DFT results

## hexagonal boron nitride, (C_B–N_B) defect complex, q=-1, site symmetry C1, expt. lattice
r2SCAN meta-GGA results
remark: the structure may be metastable in r2SCAN
shortest C–N bond length at the defect: 1.283 angstrom
average distance between the defect N atom and 2 neighboring N atoms: 1.456 angstrom
net integrated spin magnetization: 0 μB

## HZO (Pc, No. 7), (C_O–N_O) defect complex, polar orthorhombic structure, Hf and Zr on alternating (001) atomic planes, +3 charge state, on 4-fold and 3-fold coordinated O, C1 local symmetry
PBEsol at r²SCAN's lattice results
remark: the structure may be metastable in r2SCAN
carbon–nitrogen bond distance in the defect center: 1.312 angstrom